DFT results

| Crystal | System | Method | Remark | Result |
|---|---|---|---|---|
| amorphous SiO2 with 4.1 OH per nm² | reaction O-H* + Si2H6 → O-SiH2(SiH3)* + H2 (first ligand exchange), 1.45 nm² cell | r2SCAN+rVV10 | one patch of a glass that a learned potential made | new Si-O bond length in the product 1.67 Å; new H-O bond length in the product 0.97 Å |
| Si(100)-(2×1), with one OH and one H on each dimer, and every OH on the same side of the row | etch step (*Si)2(*SiH)Si(OH) + H2O(g) + H2O(g) → (*Si)2Si(OH)2 + *SiH2 + H2O(g) (H2O breaking the Si-Si dimer bond, with a second H2O as the proton's relay), 1.18 nm² cell | r2SCAN+rVV10 | - | new Si–O bond length in the product 1.65 Å; new Si–H bond length in the product 1.48 Å |